LiPa2TaO8 (space group P-42m) by r2SCAN meta-GGA => density 8.89 g/cm³, energy above competing phases 61 meV/atom, cohesive energy 7.17 eV/atom
RbTa3Mo6Si18N36 (space group Amm2) by r2SCAN meta-GGA => density 4.42 g/cm³, energy above competing phases 5 meV/atom, cohesive energy 6.07 eV/atom
B2 NiGa (space group Pm-3m) by r2SCAN meta-GGA => density 8.95 g/cm³, energy above competing phases 41 meV/atom, cohesive energy 4.11 eV/atom, states at Fermi level 0.40 per eV per atom
Ca6PbSiO2 (space group Fm-3m) by r2SCAN meta-GGA => density 3.90 g/cm³, energy above competing phases 8 meV/atom, cohesive energy 4.26 eV/atom
ordered Mg0.25Zn0.75Te (space group P-43m) by r2SCAN+rVV10 => density 5.16 g/cm³, energy above competing phases 17 meV/atom, cohesive energy 2.75 eV/atom
ordered CdTe0.5Se0.5 (space group R3m) by r2SCAN meta-GGA => density 5.60 g/cm³, energy above competing phases 20 meV/atom, cohesive energy 2.38 eV/atom
CsK2VSe4 (space group Pnma) by r2SCAN+rVV10 => density 3.73 g/cm³, energy above competing phases -4 meV/atom, cohesive energy 3.57 eV/atom
Zr2Ti2N3 (space group Cmmm) by r2SCAN meta-GGA => density 6.18 g/cm³, energy above competing phases 15 meV/atom, cohesive energy 6.76 eV/atom, states at Fermi level 0.47 per eV per atom
CsRh4GeSiAs (space group P4/nmm) by r2SCAN meta-GGA => density 7.26 g/cm³, cohesive energy 4.87 eV/atom, states at Fermi level 0.346 per eV per atom
InSnF5 (space group P2/c) by r2SCAN meta-GGA => density 5.04 g/cm³, energy above competing phases -1 meV/atom, cohesive energy 4.07 eV/atom
Bi2Ni2O7 (space group Fd-3m) by r2SCAN meta-GGA => density 8.43 g/cm³, energy above competing phases 130 meV/atom, cohesive energy 4.03 eV/atom, states at Fermi level 0.51 per eV per atom
Nb2MnFeSi2 (space group Pmc21) by r2SCAN meta-GGA => density 6.95 g/cm³, energy above competing phases -7 meV/atom, cohesive energy 5.61 eV/atom, states at Fermi level 0.41 per eV per atom
BaGeN2 (space group Cmce) by r2SCAN+rVV10 => density 6.04 g/cm³, energy above competing phases -93 meV/atom, cohesive energy 4.73 eV/atom
Nb6As5S4 (space group P-62m) by B3LYP => density 5.98 g/cm³
NaLi3TiTeSe3 (space group Pnma) by r2SCAN+rVV10 => density 3.39 g/cm³, energy above competing phases 36 meV/atom, cohesive energy 3.65 eV/atom
Hf4CdGaBi2N2 (space group P63/mmc) by r2SCAN meta-GGA => density 11.38 g/cm³, cohesive energy 5.20 eV/atom, states at Fermi level 0.316 per eV per atom